We ran HSE06 hybrid DFT on Zn_{Si} in α-quartz SiO2 [P3221, No. 154] (charge -1, spin 1/2, about C2 symmetry, nucleus: Si with 4 O at 1.58 to 1.63 Å, 1.58 Å from the atom with the most spin, mean of 2 alike) and found that its spin density integrated over the atom's Voronoi cell is 0.000 electrons, its integrated s spin density inside the atomic PAW sphere is -0.001 electrons, its integrated p spin density inside the atomic PAW sphere is -0.002 electrons and its d-projected spin magnetization within the atom's PAW sphere is 0.002 electrons.
When the (Va_{In}–Va_{P}) defect complex in indium phosphide (InP) (charge +1, spin 1/2, about Cs symmetry, nucleus: In with 4 P at 2.54 to 2.57 Å, 2.56 Å from the atom with the most spin) is calculated with PBEsol on HSE06 geometries, the spin density integrated over the atom's Voronoi cell is 0.004 electrons.
When the (Al_{Si}–Pt_{Si}) defect complex in Si (charge 0, spin 1/2, about C1 symmetry, nucleus: Si with 3 Si at 2.34 to 2.36 Å and 1 Al at 2.43 Å, 6.07 Å from the atom with the most spin) is calculated with r²SCAN on HSE06 geometries, the spin density integrated over the atom's Voronoi cell is 0.046 electrons.
We ran DD-PBE0 on HSE06 geometries on Co_{Si} in 4H-SiC (4H polytype, charge -2, spin 3/2, on the hexagonal site of Si, about C3v symmetry, nucleus: Si with 4 C at 1.83 to 1.90 Å, 3.07 Å from the atom with the most spin, mean of 3 alike) and found that its spin density integrated over the atom's Voronoi cell is 0.017 electrons.
We ran DD-PBE0 on HSE06 geometries on Si_{i} in zincblende Si0.5Ge0.5 (an ordered alloy, charge +1, spin 1/2, about C1 symmetry, nucleus: Si with 4 Si at 2.34 to 2.41 Å and 1 Ge at 2.74 Å, part of the defect, 2.41 Å from the atom with the most spin) (remark: this charge is never the stable one; sensitive to the k-mesh) and found that its spin density integrated over the atom's Voronoi cell is 0.013 electrons.
We ran r²SCAN on HSE06 geometries on H_{i} in ferroelectric orthorhombic HfO2 (charge 0, spin 1/2, about C1 symmetry, nucleus: O with 4 Hf at 2.11 to 2.27 Å, 2.62 Å from the atom with the most spin) (remark: this charge is never the stable one; the electron may be partly the host's own) and found that its spin density integrated over the atom's Voronoi cell is 0.071 electrons.
We ran DD-PBE0 on HSE06 geometries on the (C_{Si}–Va_{N}) defect complex in beta-Si3N4 [P63/m, No. 176] (charge 0, spin 1/2, on the N site with 3 Si at a mean 1.73 Å, about Cs symmetry, nucleus: Si with 4 N at 1.72 to 1.76 Å, 2.83 Å from the atom with the most spin, mean of 2 alike) and found that its spin density integrated over the atom's Voronoi cell is 0.017 electrons.
We ran DD-PBE0 on HSE06 geometries on the (Va_{O}–Va_{O}) defect complex in zircon-type HfSiO4 (charge -3, spin 1/2, about C1 symmetry, nucleus: Hf with 6 O at 2.11 to 2.68 Å and 1 Hf at 3.06 Å, 3.06 Å from the atom with the most spin) and found that its spin density integrated over the atom's Voronoi cell is 0.206 electrons.
We ran DD-PBE0 on HSE06 geometries on Va_{Si} in orthorhombic Si2N2O [Cmc21, No. 36] (charge -1, spin 1/2, about C1 symmetry, nucleus: Si with 1 O at 1.63 Å and 3 N at 1.72 to 1.73 Å, 3.7 Å from the atom with the most spin) (remark: this charge is never the stable one) and found that its spin density integrated over the atom's Voronoi cell is 0.001 electrons.